Simulation summary

PbSn<sub>3</sub>Te<sub>4</sub> (No. 65) | r2SCAN+rVV10 | volume 32.4 Å³/atom
Sr<sub>3</sub>Cu<sub>2</sub>O<sub>5</sub> (No. 71) | r2SCAN meta-GGA | volume 13.9 Å³/atom
MoS<sub>1.485</sub>Te<sub>0.515</sub> (No. 160), random solid solution | r2SCAN+rVV10 | volume 20.6 Å³/atom
CoCrTe<sub>4</sub> (No. 10) | r2SCAN+rVV10 | volume 24.3 Å³/atom